First-principles data

[r2SCAN meta-GGA] Zr3NbN3 (001) (Cmcm, #63), 6.9 Å film: calculated E_gap = 0.0 eV
[r2SCAN meta-GGA] SrZn2P2 (P-3m1, #164), Cu replacing Zn, 1 in 12: length of lattice vector a = 4.063 angstrom, c-axis lattice parameter = 7.110 angstrom, average distance from the impurity site to the 4 nearest atoms = 2.431 angstrom, atomic volume change ΔΩ/Ω0 = -0.878 %
[DFT-LDA] Rb2IrO2F4 (110) (C2/m, #12), 5.2 Å film (remark: doubtful: it includes the strain energy of another functional's geometry): E_surf = 0.4 J/m^2
[HISS] Ga4AlN3P2 (100) (C2, #5), 11.5 Å film: electron affinity χ = 4.6 eV
[DFT (PBEsol)] Pb4SnSe2Te3 (Cm, #8): formation enthalpy = -0.4 eV per atom
[PET-OMAD-S (machine-learned potential)] SrPdGe3 (I4mm, #107), Cd replacing Pd, 1 in 5: substitutional energy = 1.7 eV
[r²SCAN+D4] Mg2Zn3S5 (100) (Imm2, #44), 3.9 Å film: VBM depth below vacuum = 6.6 eV
[LDA (VWN)] Nb5Mo (Cmmm, #65): density of states N(E) averaged over approximately EF ± 0.2 eV = 1.155 states/eV per atom
[r2SCAN meta-GGA] Pd5Ge (110) (C2/m, #12), 4.4 Å film: avg. NN distance rNN = 2.457 angstrom, separation of the film's two opposite outermost atomic planes = 2.566 angstrom, minimum distance between any two atoms = 2.417 angstrom
[HSEsol] Au3AgZn4 (R-3m, #166), neutral Zn vacancy defect (14-fold site), 32-atom cell: density of states N(E) averaged over approximately EF ± 0.4 eV = 0.213 states/eV per atom
[DFT (PBEsol)] Ti4Ni2O (Fd-3m), Hf substituting for Ti (16-fold site), 1 in 16: substitutional energy = 0.2 eV
[DFT (PBEsol)] MoRuCoAl9 (R3, #146), Fe replacing Co, 1 in 4: density of states N(E) averaged over approximately EF ± 0.4 eV = 0.384 states/eV per atom, spin polarization ratio near the Fermi energy = -30.42 %, net spin magnetic moment per cell = 5.513 Bohr magnetons, maximum spin magnetic moment on a single atom = 1.940 Bohr magnetons
[DFT (PBEsol)] InTaO4 (001) (C2/m, #12), 19.9 Å film: calculated E_gap = 2.3 eV
[HSE06 hybrid DFT] Zr4BN3 (Pm-3m, #221): density of states N(E) averaged over approximately EF ± 0.4 eV = 0.255 states/eV per atom
[DFT-LDA] PNO (Cc, #9), F replacing O, 1 in 12 (remark: doubtful: it includes the strain energy of another functional's geometry): substitutional energy = 2.2 eV
[DFT (PBEsol)] SrAl2S4 (Cccm): formation enthalpy = -1.5 eV per atom
[EAM (force field)] Ti3CuAl2 (001) (P2/m, #10), 13.7 Å film: E_surf = 1.3 J/m^2
[DFT (PBEsol)] YHOSe (100) (P2_1/m, #11), 10.3 Å film: electron affinity χ = 3.1 eV
[r2SCAN meta-GGA] Cd3HgTe4 (Amm2, #38), Se replacing Te (next to 4 Cd), 1 in 16: substitutional energy = -0.3 eV
[PET-MAD-S 1.6 (machine-learned potential)] Ba3Ca4 (I4/mmm, #139) (remark: doubtful: it relaxed to a cell whose proportions differ from the given one's by over 8%): volume = 52 A^3/atom
[r²SCAN+rVV10] MoNiAs (P-62m) (remark: doubtful: it includes the strain energy of another functional's geometry): formation enthalpy = -0.2 eV per atom
[HSE06 hybrid DFT] Ca2Zn3Ga4Al (P-4m2), neutral Zn vacancy (5-fold site), 40-atom cell: density of states N(E) averaged over approximately EF ± 0.4 eV = 0.267 states/eV per atom
[r2SCAN meta-GGA] Hf3AlN (Cmcm), Ru substituting for Hf (15-fold site), 1 in 18: density of states N(E) averaged over approximately EF ± 0.4 eV = 0.459 states/eV per atom
[WC] MoCr (Fd-3m), (001) surface, 12.0 Å film (remark: doubtful): maximum spin magnetic moment on a single atom = 3.200 Bohr magnetons